First-principles data

compound, symmetry, case, functional, remark, result
ScTiCo2, P4/mmm, -, r²SCAN+SOC, -, DOS near EF (about ±0.2 eV) 0.385 states/eV per atom; highest spin moment of any atom 1.133 μ_B; maximum absolute site-resolved orbital moment m_orb 0.033 μ_B
Mg2Hg3ZnS6, P3m1, -, HSE06, -, effective mass of electrons 0.16 m0
Hf2TaRu, P4/mmm, -, MACE-MPA-0 (machine-learned potential), -, E_form -0.33 eV per atom
Pb2CdSnTe4, R-3m, -, WC, doubtful: it includes the strain energy of another functional's geometry, E_form -0.31 eV per atom
Nb5Se4, I4/m, -, r²SCAN+D3(BJ), -, volume 18.6 A^3/atom
VAu4, C2/m, -0.8% isotropic strain within the (001) plane, PBEsol+DMFT, -, calculated band gap Eg 0.00 eV
Nb5WCo4, P4/mmm, +1.5% [001] uniaxial strain, HSE06, -, calculated band gap Eg 0.00 eV
C5H5BrClN, Pca2_1, at 0.5 GPa, HISS, -, calculated band gap Eg 4.58 eV
Sn3Sb, I-42d, -, r2SCAN, -, mass density 7.076 g/cm3; average nearest-neighbor distance 3.059 Å; lattice parameter a 8.379 Å; lattice constant c 6.389 Å; avg. NN distance at the Sb site (6 neighbors) 3.123 Å
Ta3WB4, Cm, Imm2-type ordering, MACE-MPA-0 (machine-learned potential), -, volume 11.1 A^3/atom
Pb3Sn2BeTe6, C2/m, -, MACE-MPA-0 (machine-learned potential), -, volume 32.3 A^3/atom
H2MnO2, C2/m, "-3% (001) biaxial strain, out-of-plane dimension fixed", rev-vdW-DF2, -, net spin moment 0.00 μB/atom